clean (1̄11) surface of HfO₂ in the monoclinic phase, band of the C-H stretch of CH3 bonded to Si (one mode per cell) at the reacting site after the step SiMe3Cl → SiMe3* + Cl*, simulation cell of 1.3 nm²
functional: DFT-PBEsol
remark: the product may have lower forms
mean length of the stretching bonds: 1.106 Å

Pd2Si (P-62m), Be migration by the vacancy mechanism, on Pd's site, paired with a vacancy of Pd, rich limits set by the pure elements or spontaneous vacancies, ignoring other compounds
functional: PBEsol on r2SCAN geometries
remark: the same calculation in r2SCAN missed its lab check; the whole cell distorts, so it may depend on the cell's size; diffusion in real samples may be far faster
activation energy of diffusion with equilibrium vacancies (Pd-rich): 2.64 eV
activation energy of diffusion with equilibrium vacancies (Si-rich): 1.49 eV

amorphous In-Zn oxide (In:Zn = 2:1), In atom (bonded to 5 O and 1 H; to 6 O without the defect; 1.90 Å from the defect) at an O vacancy with one H 3.8 Å away (charge -1; as H on metal; the missing O was bonded to 3 In and 1 Zn; the metals nearest to the vacant site are Zn at 1.8 Å, In at 1.8 Å, In at 2.2 Å, Zn at 2.9 Å and In at 3.2 Å)
functional: LAK on r2SCAN geometries
remark: such values missed their lab check, which had only other elements; a learned potential made the glass; it may ionize in a larger cell; metals trap two of the electrons, and in HSE06 such forms are almost never as stable as charge +1
quadrupole coupling C_Q of ¹¹⁵In: 123 MHz

InAl3P4 (P-43m), Au on Al's site, an ordered alloy
functional: DD-RSH-CAM
remark: a charge may not be stable
highest stable charge: 2 e

beta-Si3N4 (P63/m), Tc on Si's site, net spin 2 μB at charge -5 and 1 μB at charge -6
functional: DD-r2SCAN
remark: an unsure charge correction; such values missed their lab check
vertical photoionization energy (electron release from charge -6): 1.47 eV
vertical emission energy if radiative (hole capture at charge -6): 5.48 eV

amorphous phase of In-Ga-Zn-O with 5:1:3 cation stoichiometry, In atom (bonded to 5 O; 3.26 Å from the defect) at interstitial H (charge +1; as a hydroxyl; nearest metals Zn at 2.3 Å, Zn at 2.4 Å, Zn at 2.6 Å, In at 2.8 Å and Zn at 3.0 Å)
functional: HSE06 on r2SCAN geometries
remark: such values missed their lab check, which had only other elements; a learned potential made the glass
quadrupole coupling C_Q of ¹¹⁵In: -234 MHz

hafnium zirconate (Pc), H in an interstitial position neighboring a C-on-O substitution, on the O sublattice with 1 Hf and 2 Zr neighbours, average bond length 2.11 Å, total magnetization 0 μB for q = +3 and 1 μB for q = +2, in a metastable structure at q = +2
functional: DD-r2SCAN + one-dimensional multiphonon theory with HSE06 coupling
remark: it has rearranged away from the named sites; one charge is never the lowest (negative U); the carrier changes its orbital on the way; the host also self-traps holes; depends on where the coupling is taken; such values missed their lab check badly, and real capture can be far faster
direct multiphonon capture cross-section at 300 K (hole capture at charge +2): 6.9e-20 cm²

Mo-site Ti at the commensurate tetragonal MoSi₂(110)/TiN(111) heterointerface, N-terminated on the TiN side, interfacial solute density of one atom per 0.71 nm², 4:9 surface cells in coincidence at 0.1°, TiN side strained by 0.9% and 0.6%
functional: RPBE
remark: the same calculation in r2SCAN missed its lab check; an idealized interface, with no sites tried inside the TiN; a lower, rearranged form isn't counted; the fracture surfaces are metastable
Rice-Wang change in the work of separation per solute atom (negative if embrittling) (solute on the MoSi2 fracture surface): 0.82 eV

aqueous [Cu(C9H6NO)(H2O)], distorted T-shaped, singlet, ligand bound by 1 phenolic O and 1 ring N; ligand, in any protonation state: 8-hydroxyquinolinate
functional: ωB97M-V/SMD//B3LYP-D4 with no outer waters
HOMO energy: -7.432 eV
LUMO energy (may be a diffuse state): 0.274 eV
continuum solvation energy: -87.1 kJ/mol
dipole moment: 9.04 D

bond scission of adsorbed Mo(PF₃)₂ that gives Mo(PF₃)* and PF₃* on the Si-terminated (110) surface of Mo₅Si₃
functional: harmonic transition-state theory on RPBE//rev-vdW-DF2
remark: an earlier saddle may be higher
log10 of the forward rate constant in s⁻¹ (200 °C): -6.8
log10 of the forward rate constant in s⁻¹ (300 °C): -3.4
log10 of the forward rate constant in s⁻¹ (400 °C): -1.0

clean AlN(101̄0), ordered monolayer of the alcohol C10H5F17O (R-OH → RO* + H*, R = 1H,1H,2H,2H-perfluorodecyl, H* on a surface anion), 2-molecule cell, 2.59 molecules/nm²
functional: r2SCAN+rVV10 on rev-vdW-DF2 geometries
remark: not checked against measurements
reaction energy per molecule (from the uncoated surface and the gas, negative if favourable): -4.30 eV

bare (010) surface of NiSi (space group Pnma, b < a and b < c), surface Ni atom (bonded to 4 Si, and to N of the adsorbate; 0.4 Å above the adsorbate-free surface's top heavy atom) beside intact adsorbed HfCp(NMe2)3, surface coverage 0.44 nm⁻²
functional: PBEsol ΔSCF on r2SCAN+rVV10 geometries
remark: its lab check passed, but had no case like this; the thin slab distorts; the surface is metastable, as it has a lower form; its calibration, in a metal, may not carry over
core-level Ni 2p3/2 binding energy (from the Fermi level, calibrated to one measured line): 853.01 eV

reaction Al(C2H5)2(EtCp)* → Al(C2H5)2* + (EtCp)* on Al-terminated NiAl(100)
functional: harmonic transition-state theory on RPBE//rev-vdW-DF2
log10 of the backward rate constant in s⁻¹ (300 °C, per site at unit coverages): -1.8
log10 of the reaction probability per collision from the gas (300 °C): -4.3

cubic elemental tantalum (Im3̄m), O in an interstitial site at the coherent twin boundary with (112) twin plane, after a lateral shift from the ideal structure
functional: RPBE on r2SCAN geometries
remark: not checked against measurements; may be too low, as whole planes slid; may not be converged with the cell's size
segregation energy (on the lowest site in the fault, negative if bound): -0.393 eV

niobium ad-atom on a single freestanding sheet of 2H-phase WSe₂
functional: DFT-HSE06
remark: the same atoms are lower as another defect; such sites, shapes and spins missed their lab check
net spin moment (charge -1): 0.0 μB
distance from the Nb atom to its nearest neighbour, W (charge -1): 2.39 Å
Bader charge of the Nb atom (charge -1): 1.05 e

gallium mononitride, Fe-on-Ga substitution neighboring a F-on-N substitution, charge +1, spin 2, about Cs symmetry, nucleus: Ga with 4 N at 1.91 to 1.95 Å, 3.31 Å from the atom with the most spin
functional: DFT-HSE06
remark: the isotropic part lacks core polarization
principal ⁶⁹Ga hyperfine value (smallest in size): 11.3 MHz
principal ⁶⁹Ga hyperfine value (middle in size): 11.7 MHz
principal ⁶⁹Ga hyperfine value (largest in size): 14.5 MHz

gas-phase dissociation PdCl2(tmeda) → PdCl(tmeda) + Cl, tmeda: tetramethylethylenediamine
functional: ωB97M-V//ωB97X-D3(BJ)
remark: not checked against measurements
bond dissociation energy at 0 K: 3.27 eV

a Si vacancy with added H near the interface of SiO2 on the polar faces of 4H-SiC, 0.7 Å into the 4H-SiC from interface 1, the Si face, (0001), of 4H-SiC against SiO2
functional: TASK
remark: one site in one model; shallow levels aren't counted; the passivant doesn't stay bonded at the defect; the defect moves or rebonds away from this site; includes a wider rearrangement of the stack; its depth differs with its charge; a broken-symmetry spin state
stable charge with the Fermi level at the VBM of 4H-SiC: 3 e
stable charge with the Fermi level at the CBM of 4H-SiC: -3 e

aqueous conversion of [Ce(C3H2O4)(OH)(H2O)4]⁺ (distorted pentagonal bipyramidal, singlet, ligand bound by 2 carboxyl O) to [CeO(C3H3O4)(H2O)5]⁺ (pentagonal bipyramidal, singlet, ligand bound by 1 carboxyl O, protonated at carboxyl O), balanced by liquid water; ligand, in any protonation state: malonate
functional: ωB97M-V/SMD//B3LYP-D4 with no outer waters
remark: not checked against measurements
standard Gibbs energy change at 25 °C: 10.5 kJ/mol

anatase cell of 24 TiO₂ units in which yttrium replaces 2 of the titanium atoms and 1 oxygen atom is missing, stress-free Pm cell, most stable ordering found, in the frame of the ideal anatase cell with a ≤ b
functional: DFT (LDA)
remark: the same calculation in r2SCAN+rVV10 missed its lab check
soft-mode frequency along a: 247 cm-1
soft-mode frequency along b: 32 cm-1
soft-mode frequency along c: 300 cm-1
soft-mode share of the ionic permittivity along a: 0.35
soft-mode share of the ionic permittivity along b: 0.72
soft-mode share of the ionic permittivity along c: 0.23

aqueous conversion of [VO(C6H4O2)(OH)2(H2O)]⁻ (distorted octahedral, singlet, ligand bound by 2 phenolic O) to [VO2(C6H5O2)(OH)]⁻ (tetrahedral, singlet, ligand bound by 1 phenolic O, protonated at phenolic O), balanced by liquid water; ligand, in any protonation state: catecholate
functional: r2SCAN-D4/SMD//B3LYP-D4 with no outer waters
remark: not checked against measurements
standard Gibbs energy change at 25 °C: -3.6 kJ/mol

amorphous phase of In-Ga-Zn-O with 3:1:2 cation stoichiometry, O atom (bonded to 4 In; 2.32 Å from the defect) at an O vacancy with one H 3.6 Å away (charge -1; as H on metal; the missing O was bonded to 3 In and 1 Ga; the metals nearest to the vacant site are Zn at 1.5 Å, Ga at 1.6 Å, In at 2.5 Å, Zn at 2.8 Å and Zn at 3.5 Å)
functional: LAK on r2SCAN geometries
remark: such values missed their lab check; a learned potential made the glass; it may ionize in a larger cell; metals trap two of the electrons, and in HSE06 such forms are almost never as stable as charge +1
quadrupole coupling C_Q of ¹⁷O: 1.73 MHz

Ge(111) surface with each topmost Ge atom bonded to one H atom, etch step (*Ge)2Ge(OH)2 + H2O(g) + NH3(g) → (*Ge)Ge(OH)3 + *GeH + NH3(g) (H2O breaking the Ge-Ge back bond, with NH3 as the proton's relay; once the site has reacted with 1 H2O), in-plane cell area of 1.25 nm²
functional: r2SCAN+rVV10
remark: the saddle covers only a later part of the step
zero-point correction to the activation barrier (from the adsorbed state): -0.12 eV
zero-point correction to the transition-state energy (relative to the separated reactants): 0.06 eV

amorphous HfOF₂ model, reaction HfI2* + F* + SiI4(g) → HfI3* + SiFI3(g) at a top Hf atom (originally bonded to 6 F), cell area 1.39 nm²
functional: ωB97M-V//r2SCAN+rVV10
remark: not checked against measurements; a state may be metastable; one site of one small amorphous model
reaction energy of the ligand's uptake: 0.02 eV

a-InZnO (In:Zn = 1:5), O atom (bonded to 1 In and 3 Zn; 3.58 Å from the defect) at interstitial H (charge +1; as a hydroxyl; nearest metals Zn at 2.2 Å, Zn at 2.3 Å, Zn at 2.4 Å, Zn at 2.5 Å and Zn at 2.6 Å)
functional: DFT-r2SCAN
remark: not checked against measurements; a learned potential made the glass; without the cell's charged background, about 0.2 eV higher per unit of positive charge; with the core hole its sign may differ
initial-state O 1s binding-energy shift (relative to its element's mean in the defect-free film): 0.46 eV
initial-state O 1s binding-energy shift (relative to the same atom without the defect): -0.15 eV

α-Ga2O3 (R-3c) with Ta on 6.25% of the Ga sites (2.6×10²¹ cm⁻³), periodic array of neutral dopants, at the undoped r2SCAN lattice, no spin-orbit coupling
functional: HSE06 on r2SCAN geometries
remark: not checked against measurements; dopant states pin the Fermi level, so the carrier count is an estimate
Fermi level above the conduction band edge (undoped host with as many electrons in rigid bands): 0.486 eV
density of states at the Fermi level (undoped host with as many electrons in rigid bands): 7.9e+20 per eV per cm³

indium mononitride, C-on-In substitution, q = +1, C displaced from the lattice site, without electron-phonon scattering, isotropic average
functional: PBEsol (partly with r2SCAN force constants) + T-matrix and Boltzmann transport
remark: the same calculation in r2SCAN missed its lab check on dopants that give free carriers; the defect's scattering is probably a little low; from a small supercell, whose images affect the defect strongly; the host's gap nearly or wholly closes in this functional
lattice thermal conductivity at 300 K (1e17 defects/cm³): 111 W/(m K)
lattice thermal conductivity at 300 K (1e18 defects/cm³): 103 W/(m K)
lattice thermal conductivity at 300 K (1e19 defects/cm³): 69.0 W/(m K)
lattice thermal conductivity at 300 K (1e20 defects/cm³): 25.0 W/(m K)

P21/c monoclinic phase of Hf₀.₅Zr₀.₅O₂ with Al dopants at 6.25% of cation sites and charge-neutralizing O vacancies at 1.56% of sites, on a (001) polar-phase template at +1% epitaxial strain, in its own energetically favored orientation, one Hf₁₅Zr₁₅Al₂O₆₃ quasirandom configuration
functional: HSE06 on r2SCAN+rVV10 geometries
remark: not checked against measurements
computed band gap (counting any defect levels): 5.4 eV

O vacancy with added Cl near the Al₂O₃/As-terminated In₀.₅Ga₀.₅As(001) interface, 1.0 Å inside the amorphous Al₂O₃ layer from interface 1, the top As-terminated (001) In₀.₅Ga₀.₅As face
functional: DFT-HSE06
remark: one site in one model; includes a wider rearrangement of the stack; not checked against measurements
passivation reaction energy (negative if exothermic) exchanging atoms with Cl2 molecules (Fermi level at mid-gap of In0.5Ga0.5As): -0.89 eV
passivation reaction energy (negative if exothermic) from HCl, releasing 1/2 H2 (Fermi level at mid-gap of In0.5Ga0.5As): 0.09 eV

the reaction Rh(cod)(Cp)* → Rh(cyclo[CCH2CH2CHCHCH2CH2CH])(Cp)* + H* on Rh(211) precovered with 7.9 O per nm², 1.78 nm² cell, cod: 1,5-cyclooctadiene
functional: harmonic transition-state theory on rev-vdW-DF2
remark: this method missed its lab check on clean surfaces' barriers; the surface itself rearranges; the layer rearranges into a higher form than its reference, and a lower one may exist; an adsorbate's ring lies on the surface, and has nearly left its metal; the barrier may be too high, as the path starts above the reactants' lowest state; may be too fast, as any rise to the separated fragments isn't counted
log10 of the forward rate constant in s⁻¹ (200 °C): 4.9
log10 of the forward rate constant in s⁻¹ (300 °C): 6.4
log10 of the forward rate constant in s⁻¹ (400 °C): 7.5

hydrogenated amorphous silicon carbonitride (SiCN:H) with 21% H (modelled as Si46N32C26H28), reaction Si-C + HCl → Si-Cl + H-C of one molecule with one Si-C bond, at one 1.94 Å bond picked for a low transition state, with the attacked Si bonded to 2 N and 2 C, and the leaving C to 4 Si at angles of 85°, 91° and 134° to the bond
functional: PBE0-D3(BJ) on r2SCAN+rVV10 geometries
remark: barely checked against measurements; the glass is a bond-switching model; this glass's gap and easiest reactions may be those of defects; probably about 0.2 eV too low, to judge by coupled cluster on molecules; the highest of 2 saddles; a higher saddle may lie on the way
transition-state energy (relative to the free gas and the empty glass): 0.71 eV
activation barrier (from the molecule's lowest state beside the bond): 1.31 eV

α-cristobalite SiO2(101) with 4.9 single silanols per nm², S atom (in C6H17HfN2S; bonded to H and Hf; accepting an H bond from O) of the adsorbed product of the step O-Hf(NEtMe)3* + H2S → O-Hf(NEtMe)2(SH)* + HNEtMe (earlier: Hf(NEtMe)4 binds at O-H and loses NEtMe as HNEtMe), coverage 0.61 per nm²
functional: PBEsol ΔSCF on r2SCAN+rVV10 geometries
remark: not checked against measurements; the product may have lower forms
core-level S 2p3/2 binding-energy shift (relative to S bonded to 2 H in gaseous H2S): -2.67 eV